crystal; symmetry; case; experiment; functional; result
zhangpeishanite (barium chlorofluoride); -; -; -; HSE06; theoretical minimum direct band gap 6.83 eV
NaLi5P2; P4/mmm; -; -; LAK; theoretical minimum direct band gap 2.23 eV
Ac2CoInO6; Fm-3m, cubic; without spin polarization; -; r2SCAN+U; theoretical minimum direct band gap 2.37 eV
titanium(IV) oxide-B; -; -; "density = 3.73 g/cm³ (TiO2(B), monoclinic); TiO2 (anatase, I41/amd): smallest direct gap = 3.5 eV"; HSE06; "theoretical minimum direct band gap 4.65 eV; crystallographic density D_x 3.75 g/cc"
B2 potassium fluoride; -; -; KF (Fm-3m): band gap = 10.5 eV; r2SCAN; theoretical minimum direct band gap 7.70 eV
ordered Cs0.5K0.5TaS3; P3m1, trigonal; -; -; HSE06; theoretical minimum direct band gap 0.89 eV
K2BaAs2; P42/mnm; -; -; HSE06; theoretical minimum direct band gap 0.77 eV
NaBeP; P4/nmm, tetragonal; -; -; HSE06; "theoretical minimum direct band gap 2.29 eV; crystallographic density D_x 2.22 g/cc"
ZnAl2TiN4; R3m, rhombohedral; -; -; HSE06; "theoretical minimum direct band gap 2.61 eV; crystallographic density D_x 4.43 g/cc"
InGa3Te6; Cm; -; -; r2SCAN; theoretical minimum direct band gap 0.64 eV
NaAcS2; I4_1/amd, tetragonal; -; -; HSE06; theoretical minimum direct band gap 3.67 eV
Tl3SbO3; P31m; -; -; HSE06; theoretical minimum direct band gap 2.61 eV
Cs3(SO4)F; P-43m, cubic; -; -; HSE06; "theoretical minimum direct band gap 6.12 eV; crystallographic density D_x 4.00 g/cc; E_hull (compound itself excluded from the hull) 23 meV atom⁻¹"
ordered GaAs0.5P0.5; P3m1, trigonal; -; GaAs0.5P0.5 (alloy, F-43m): smallest direct gap = 2.04 eV (polycrystal, 1e+17 carriers per cm³, 300 K, electroreflectance); HSE06; "theoretical minimum direct band gap 1.61 eV; crystallographic density D_x 4.70 g/cc; E_hull (compound itself excluded from the hull) 20 meV atom⁻¹"
Cs2NaAlBi2; Ibam, orthorhombic; -; -; HSE06; theoretical minimum direct band gap 1.25 eV
Sc2Hf5O13; P1, triclinic; -; -; PBE; theoretical minimum direct band gap 4.34 eV
MnCrF6; P-1, triclinic; -; -; r2SCAN; theoretical minimum direct band gap 0.79 eV
LiTl2YCl6; Fm-3m, cubic; -; LiTl2YCl6 (phase not stated): density = 4.58 g/cm³ (single crystal, 1% Ce-doped); HSE06; "theoretical minimum direct band gap 5.32 eV; crystallographic density D_x 4.31 g/cc; E_hull (compound itself excluded from the hull) 9 meV atom⁻¹"
Ba2SrUO6; P2_1/c, monoclinic; -; -; HSE06; theoretical minimum direct band gap 4.20 eV
Ba2SbBSe5; P21/m; -; -; r2SCAN+rVV10; theoretical minimum direct band gap 1.25 eV
BiOF; I4122; -; "BiOF (E0_1 type, P4/nmm): density = 9.1 g/cm³; BiOF (matlockite (PbFCl) type, P4/nmm): band gap = 3.6 eV"; HSE06; "theoretical minimum direct band gap 4.75 eV; crystallographic density D_x 3.65 g/cc; E_hull (compound itself excluded from the hull) 186 meV atom⁻¹"
Sc3CNCl2; R3m, rhombohedral; -; -; r2SCAN+rVV10; theoretical minimum direct band gap 0.97 eV
Ba3In2O5Te; P4/mmm, tetragonal; -; -; HSE06; "theoretical minimum direct band gap 0.69 eV; crystallographic density D_x 6.51 g/cc; E_hull (compound itself excluded from the hull) 1 meV atom⁻¹"
SrTi(BO3)2; R-3c; -; -; HSE06; theoretical minimum direct band gap 4.96 eV